First-principles data

[HSE06] BeCN2 (space group Cmc21): electronic permittivity = 4.79, lowest optical vibration at Γ = 277 cm⁻¹, highest vibration at Γ, with the longitudinal shift = 1673 cm⁻¹